Calculations on a Zn atom (bonded to 3 O; to 4 O without the defect; 1.66 Å from the defect) at an O vacancy (charge 0; the missing O was bonded to 2 Ga and 1 Zn; nearest metals Ga at 1.4 Å, Zn at 1.7 Å, Ga at 1.8 Å, Zn at 3.3 Å and Ga at 3.5 Å) in amorphous Ga-Zn mixed oxide with a molar Ga-to-Zn ratio of 2:1 with DFT (r2SCAN) (remark: not checked against measurements; a learned potential made the glass; with the core hole its sign may differ) yield an initial-state Zn 1s binding-energy shift (relative to its element's mean in the defect-free film) of 0.47 eV and an initial-state Zn 1s binding-energy shift (relative to the same atom without the defect) of 0.93 eV. With DFT (r2SCAN), we obtain for a Zn atom (bonded to 5 O; 2.53 Å from the defect) at interstitial H (charge +1; as a hydroxyl; nearest metals Zn at 2.4 Å, In at 2.5 Å, Zn at 2.5 Å, In at 2.6 Å and Zn at 2.7 Å) in amorphous In-Ga-Zn-O (In:Ga:Zn = 1:1:4) (remark: not checked against measurements; a learned potential made the glass; includes a lasting rearrangement of the glass; without the cell's charged background, about 0.2 eV higher per unit of positive charge; with the core hole its sign may differ) an initial-state Zn 1s binding-energy shift (relative to its element's mean in the defect-free film) of -0.40 eV and an initial-state Zn 1s binding-energy shift (relative to the same atom without the defect) of 0.18 eV. Calculations on a Zn atom (bonded to 4 O; 2.90 Å from the defect) at an O vacancy with one H 2.2 Å away (charge -1; as H on metal; the missing O was bonded to 4 Zn; the metals nearest to the vacant site are Zn at 1.6 Å, Zn at 1.6 Å, Zn at 1.9 Å, Zn at 2.3 Å and Zn at 3.4 Å) in amorphous In-Zn mixed oxide with a molar In-to-Zn ratio of 1:5 with DFT (r2SCAN) (remark: not checked against measurements; a learned potential made the glass; it may ionize in a larger cell; metals trap two of the electrons, and in HSE06 such forms are almost never as stable as charge +1; without the cell's charged background, about 0.2 eV higher per unit of positive charge; with the core hole its sign may differ) yield an initial-state Zn 1s binding-energy shift (relative to its element's mean in the defect-free film) of 0.13 eV and an initial-state Zn 1s binding-energy shift (relative to the same atom without the defect) of -0.01 eV. Calculations on a Zn atom (bonded to 4 O; to 5 O without the defect; 2.46 Å from the defect) at an O vacancy (charge +2; the missing O was bonded to 2 In and 2 Zn; nearest metals In at 2.2 Å, Zn at 2.3 Å, Zn at 2.5 Å, In at 2.7 Å and Zn at 2.9 Å) in amorphous In-Zn oxide (In:Zn = 1:1) with DFT (r2SCAN) (remark: not checked against measurements; a learned potential made the glass; includes a lasting rearrangement of the glass; without the cell's charged background, about 0.2 eV higher per unit of positive charge; with the core hole its sign may differ) yield an initial-state Zn 1s binding-energy shift (relative to its element's mean in the defect-free film) of 0.24 eV and an initial-state Zn 1s binding-energy shift (relative to the same atom without the defect) of 0.32 eV.